Computed values

compound	symmetry	case	theory	remark	result
Fe9AlGa2	Immm, no. 71	-	DFT (PBEsol)	-	V/N 11.4 Å3/atom
ordered Hg0.25Zn0.75Se	P3m1, no. 156	Li(Hg), 1 out of 4	optPBE-vdW	doubtful: it includes the strain energy of another functional's geometry	substitution energy E_sub -1.73 eV
Co4Ni3Pd	P-6m2, no. 187	-	EAM (force field)	-	elastic stiffness coefficient c44 52.62 GPa; Γ-point frequency of the computational cell's topmost phonon branch 297.2 cm^-1; CoNi–CoPd mixing energy (P-6m2 endmembers as reference) 15.75 meV/atom; Voigt-Reuss-Hill Poisson ratio ν_VRH 0.342; aggregate compressional wave velocity VP 5.239 km/s; polycrystalline transverse sound velocity 2.568 km/s
Ba3Ru2NiO9	P-3m1, no. 164	-	DFT (PBEsol)	not the ground state	a 5.621 Å; cell parameter along the c axis 6.890 Å
Mn2Zn5Ga	Pbam, no. 55	neutral V(Zn) (site 3 of 3), supercell size: 32 atoms	hybrid DFT (HSE06)	-	D(E) averaged from about 0.4 eV below to about 0.4 eV above EF 0.328 states/eV per atom; spin polarization near the Fermi level -34.71 %; total magnetization of the cell 28.49 μB; maximum atom-resolved spin moment 4.030 μB
scheelite-type LuVO4	I41/a	Y substituting for Lu, 1 in 4	r²SCAN+D3(BJ)-ATM	-	substitution energy E_sub -0.25 eV
BaAuNiSn2	-	(100)-oriented slab, thickness ≈ 9 Å, indices referred to the ordered cell, In substituted for the outermost Sn	DFT (r2SCAN)	-	WF 3.43 eV
MnZn2N3(100)	Cmc21, no. 36	9.4 Å thick	hybrid DFT (HSE06)	not the ground state	total magnetic moment per atom 0.33 μB/atom